| Formula | Space group | System | Functional | Result |
|---|---|---|---|---|
| La5Ge2Te | Fmmm, #69 | Va_{Te}^×, 32-atom host supercell | BEEF-vdW | density of states within about 0.4 eV of the Fermi level 1.154 states/eV per atom |
| Sr2InRh3Sn4 | P-4m2 | - | r2SCAN+SOC | density of states within about 0.4 eV of the Fermi level 0.578 states/eV per atom |
| SnPdS4 | P2/m, #10 | Ag_{Pd}, 12.5% Ag-doped | rVV10 | density of states within about 0.4 eV of the Fermi level 0.217 states/eV per atom |
| WGe2 | I4/mmm, #139 | - | WC | density of states within about 0.4 eV of the Fermi level 0.270 states/eV per atom |
| SnGe3Si10 | R3m, #160 | - | GFN1-xTB (tight binding) | density of states within about 0.4 eV of the Fermi level 0.103 states/eV per atom |
| YB4 | P4/mbm | S substituting for B (site 2 of 3), 6.25% S | LDA | density of states within about 0.4 eV of the Fermi level 0.167 states/eV per atom |
| SnWS4 | C2/m, #12 | - | LDA | density of states within about 0.4 eV of the Fermi level 0.416 states/eV per atom |
| orthorhombic Al6Mn | - | Ga_{Mn}, site fraction 1/4 | BEEF-vdW | density of states within about 0.4 eV of the Fermi level 0.416 states/eV per atom |
| Pd13Te3 | Fd-3m, #227 | In_{Pd} (next to 10 Pd and 4 Te), site fraction 1/26 | r2SCAN+SOC | density of states within about 0.4 eV of the Fermi level 0.560 states/eV per atom |
| Mg4PdAg2 | R-3m | Cd substituting for Ag, 1 in 8 | rev-vdW-DF2 | density of states within about 0.4 eV of the Fermi level 0.305 states/eV per atom |
| spinel V2FeO4 | - | Au_{Fe}, site fraction 1/4 | v2-sregTM | density of states within about 0.4 eV of the Fermi level 0.570 states/eV per atom; spin polarisation near the Fermi level 97.93 %; net spin moment of the cell 3 μB; largest spin moment on one atom 3.552 μB |
| In2Co3O8 | C2/m, #12 | - | LDA | density of states within about 0.4 eV of the Fermi level 0.636 states/eV per atom; spin polarisation near the Fermi level -28.38 %; largest spin moment on one atom 0.346 μB |